Calculated properties

Calculations on In2SnGeTe4 (space group P2/m) with LDA yield a mean density of states in a window of roughly ±0.4 eV centred on E_F of 0.406 states/eV per atom. With HSE03, we obtain for InGaSb2 (space group I-42d) a computed direct gap E_g,dir of 0.322 eV. Experimentally, Ga0.5In0.5Sb (alloy, F-43m) has a band gap of 0.43 eV. With HSE06, we obtain for Cs2RbAg3As2 (space group R-3m) a bulk modulus B_0 of 20 GPa. With r²SCAN, we obtain for the (11-20) facet of RaCoO6At (space group P312) (d_slab = 10.4 Å) a computed energy gap of 0.42 eV. With DD-r2SCANH, we obtain for Fr3TeSe (space group P-6) a computed largest spacing between adjacent energy levels near the Fermi level of 2.797 eV and a computed E_gap (HOMO-LUMO) of 2.797 eV. Calculations on BaAu2InBi (space group I-4m2) with optB88-vdW yield a mean density of states in a window of roughly ±0.4 eV centred on E_F of 0.476 states/eV per atom. Calculations on a sheet of SnTaVS6 (space group Cm) (1 layer) with rev-vdW-DF2 yield a work function Φ of 5.93 eV. With OFR2, we obtain for the point defect Si_{Sn} in ScPdCuSn (space group F-43m) (1/8 substitution) a mean density of states in a window of roughly ±0.4 eV centred on E_F of 0.354 states/eV per atom.